When MgCu2Be3 in P6/mmm, No. 191 is calculated with DFT (r2SCAN), the atomic volume is 11 Å³ per atom.
When Ni11Mn2O13 in P-1, No. 2 is calculated with r2SCAN+U, the formation energy from the elements is -1.3 eV per atom.
We ran DFT (r2SCAN) on the Ni5PtZn2 (111) surface in P-4m2, No. 115 and found that its γ_surf is 1.9 J m-2.
We ran vdW-DF-cx on W2As3S4 in P312, No. 149 and found that its ρ_calc is 6.18 g/cc and its formation energy with respect to competing phases is 40 meV per atom.
When CoNi3Si4 in Pm, No. 6 is calculated with DFT (r2SCAN), the bulk elastic modulus is 190 GPa.
When SrCo2F6 in Cm, No. 8 is calculated with DFT (r2SCAN), the theoretical electronic band gap is 1.8 eV.
We ran DFT (r2SCAN) on the (021) surface of FeCo2B in Pnma and found that its work function φ is 4.6 eV.
We ran r2SCAN+rVV10 on KHf2Zr2N5 in R-3m, No. 166 and found that its atomic volume is 13 Å³ per atom.
When PtCu in P4/mmm, No. 123 is calculated with DFT (r2SCAN), the bulk elastic modulus is 215 GPa.
We ran DFT (r2SCAN) on H at an interstitial site in MnTi3Te6 in R-3, No. 148 and found that its E_bind (single H interstitial) is -0.47 eV, its change in cell volume induced by one extra hydrogen atom is 5.2 Å3 and its ΔM_tot of the cell on adding one H atom is 1 μB.
We ran r2SCAN+U on Sr8Co15MoO32 in Pm and found that its bulk elastic modulus is 87 GPa.
We ran DFT-PBEsol on Cs2RbCuWSeS4 in P21/m and found that its net magnetization is 0.0 μB per atom.
We ran DFT (r2SCAN) on the Mg13Hg4Al12 (110) surface in I-43m, No. 217 and found that its γ_surf is 0.7 J m-2.
When YCr4C4 in I4/m is calculated with DFT (r2SCAN), the bulk elastic modulus is 200 GPa.
When BaTb2Ir6 in P-3m1, No. 164 is calculated with DFT (r2SCAN), the ρ_calc is 15.86 g/cc, the formation energy with respect to competing phases is 74 meV per atom and the total density of states (TDOS) at E_F is 0.97 per eV per atom.
We ran DFT (r2SCAN) on Mg3ZnO4 in Cmmm, No. 65 and found that its net magnetization is 0.0 μB per atom.